DFT results

Q: What does DFT-HSE06 give for a Ga dangling bond (backed by two As and one O) with added F near the interface of Al2O3 on cation-terminated In0.5Ga0.5As(001) (0.4 Å into the In0.5Ga0.5As from interface 1, the upper cation-terminated (001) face of In0.5Ga0.5As against Al2O3) (remark: one site in one model; shallow levels aren't counted; a lower structure may be missing)?
A: The equilibrium defect charge state across the full band gap of In₀.₅Ga₀.₅As is 0.00 e.